Computed values

| Formula | Symmetry | Functional | Result |
|---|---|---|---|
| CuNiAs | No. 129 | r²SCAN | Cu NQCC (absolute value) 15.4 MHz; position of the highest-frequency peak in the copper NQR spectrum 7.68 MHz; principal EFG component Vzz at the As site -8.45 ×10²¹ V/m²; arsenic electric field gradient (EFG) asymmetry parameter 0.00; As NQCC (absolute value) 63.5 MHz; position of the highest-frequency peak in the arsenic NQR spectrum 31.8 MHz |
| Ba3CaS4 | Cmmm | HSE06 | computed lowest direct bandgap 3.07 eV; computed electronic band gap Eg with SOC included 2.98 eV |